DFT results

* ScAgSn (space group F-43m), (311) surface: DFT-r2SCAN surface energy 1.36 J/m²
* ScNiCuGa (space group F-43m, cubic), (111)-oriented surface, no spin: DFT-r2SCAN surface energy 1.56 J/m²
* Fe8S7Cl (space group P4mm, tetragonal), (001)-oriented surface: DFT-r2SCAN surface energy 0.04 J/m²
* KNaHgGe (space group P2_1/m, monoclinic), (010)-oriented surface: r2SCAN+rVV10 surface energy 0.43 J/m²
* Be4BC2N (space group R-3m, rhombohedral), (11-26)-oriented surface: DFT-r2SCAN surface energy 0.90 J/m²
* FeB-type MnB (space group Pnma), (211) surface: DFT-r2SCAN surface energy 2.68 J/m²
* MgBe4CN2 (space group R-3m, rhombohedral), (0001)-oriented surface: DFT-r2SCAN surface energy 1.49 J/m²
* Na4Ba8IBr3O24 (space group Pm-3m, cubic), (310)-oriented surface: DFT-r2SCAN surface energy 0.95 J/m²
* DyPtAu (space group I4mm, tetragonal), (112)-oriented surface: DFT-r2SCAN surface energy 1.19 J/m²
* Fe4AlGeO8 (space group P213), (100) surface: DFT-r2SCAN surface energy 0.82 J/m²
* TiMnCo4Ge2 (space group Amm2, orthorhombic), (122)-oriented surface: DFT-r2SCAN surface energy 1.98 J/m²
* BaAl2O4 (space group P6_322, hexagonal), (10-12)-oriented surface: DFT-r2SCAN surface energy 1.51 J/m²